{"formula": "rhombohedral FrPrTe₂", "sg": "No. 166", "xc": "r²SCAN+rVV10 shifted to the HSE06 gap", "n_∞": 2.48, "electronic part of the relative permittivity (ε_el)": 6.17, "optical constant n at 589 nm": 2.82, "birefringence Δn at long wavelengths": 0.101, "589 nm birefringence": 0.193, "optical absorption edge at 1 μm⁻¹ (direct transitions only) [eV]": 2.58}
{"formula": "rhombohedral Ag₃Bi₃GeS₈", "sg": "No. 166", "xc": "r²SCAN shifted to the HSE06 gap", "n_∞": 3.44, "electronic part of the relative permittivity (ε_el)": 11.9, "optical constant n at 589 nm": 3.94, "birefringence Δn at long wavelengths": 0.355, "589 nm birefringence": 0.383, "optical absorption edge at 1 μm⁻¹ (direct transitions only) [eV]": 1.55}
{"formula": "rhombohedral Ta₃P₆TeO₂₄", "sg": "No. 146", "xc": "r²SCAN shifted to the HSE06 gap", "n_∞": 2.11, "electronic part of the relative permittivity (ε_el)": 4.44, "optical constant n at 589 nm": 1.65, "birefringence Δn at long wavelengths": 0.228, "589 nm birefringence": 0.265, "optical absorption edge at 1 μm⁻¹ (direct transitions only) [eV]": 0.95}
{"formula": "Na2PaBr6", "sg": "P-31c", "xc": "r²SCAN+rVV10 shifted to the HSE06 gap", "n_∞": 1.74, "electronic part of the relative permittivity (ε_el)": 3.03, "optical constant n at 589 nm": 1.77, "birefringence Δn at long wavelengths": 0.016, "589 nm birefringence": 0.018, "Abbe's number": 38}
{"formula": "cubic PtP₄F₁₂", "sg": "No. 217", "xc": "r²SCAN+rVV10 shifted to the HSE06 gap", "n_∞": 1.61, "electronic part of the relative permittivity (ε_el)": 2.60, "optical constant n at 589 nm": 1.64, "Abbe's number": 37, "optical absorption edge at 1 μm⁻¹ (direct transitions only) [eV]": 6.40, "theoretical absorption threshold measured from the band-gap energy [eV]": 0.00}
{"formula": "monoclinic NaWCl₆", "sg": "No. 15", "xc": "r²SCAN+U+rVV10 shifted to the HSE06 gap", "n_∞": 2.12, "electronic part of the relative permittivity (ε_el)": 4.48, "optical constant n at 589 nm": 2.45, "birefringence Δn at long wavelengths": 0.158, "589 nm birefringence": 0.263, "optical absorption edge at 1 μm⁻¹ (direct transitions only) [eV]": 2.25}
{"formula": "monoclinic C₁₃H₁₃N₃O₂", "sg": "No. 4", "xc": "r²SCAN+rVV10 shifted to the HSE06 gap", "n_∞": 1.72, "electronic part of the relative permittivity (ε_el)": 2.95, "optical constant n at 589 nm": 1.76, "birefringence Δn at long wavelengths": 0.236, "589 nm birefringence": 0.258, "Abbe's number": 26}
{"formula": "C20H24CdCl2N4O10", "sg": "P-1", "xc": "r²SCAN+rVV10 shifted to the HSE06 gap", "n_∞": 1.82, "electronic part of the relative permittivity (ε_el)": 3.31, "optical constant n at 589 nm": 1.94, "birefringence Δn at long wavelengths": 0.527, "589 nm birefringence": 0.776, "optical absorption edge at 1 μm⁻¹ (direct transitions only) [eV]": 2.79}
{"formula": "double perovskite Pr₂CoTiO₆", "xc": "r²SCAN+U shifted to the HSE06 gap", "n_∞": 2.19, "electronic part of the relative permittivity (ε_el)": 4.80, "optical constant n at 589 nm": 2.25, "birefringence Δn at long wavelengths": 0.031, "589 nm birefringence": 0.036, "Abbe's number": 25}
{"formula": "cubic barium fluoride", "sg": "No. 225", "measured": "refractive index = 1.42 (at 10000 nm), electronic permittivity = 2.09", "xc": "r²SCAN shifted to the HSE06 gap", "n_∞": 1.50, "electronic part of the relative permittivity (ε_el)": 2.26, "optical constant n at 589 nm": 1.51, "Abbe's number": 91, "optical absorption edge at 1 μm⁻¹ (direct transitions only) [eV]": 8.88, "theoretical absorption threshold measured from the band-gap energy [eV]": 0.12}
{"formula": "orthorhombic silver(I) chromate", "sg": "No. 70", "xc": "r²SCAN shifted to the HSE06 gap", "n_∞": 2.54, "electronic part of the relative permittivity (ε_el)": 6.46, "optical constant n at 589 nm": 2.92, "birefringence Δn at long wavelengths": 0.065, "589 nm birefringence": 0.442, "optical absorption edge at 1 μm⁻¹ (direct transitions only) [eV]": 1.67}
{"formula": "monoclinic C₁₂H₁₆MgO₈", "sg": "No. 14", "xc": "r²SCAN+rVV10 shifted to the HSE06 gap", "n_∞": 1.65, "electronic part of the relative permittivity (ε_el)": 2.73, "optical constant n at 589 nm": 1.68, "birefringence Δn at long wavelengths": 0.134, "589 nm birefringence": 0.148, "Abbe's number": 32}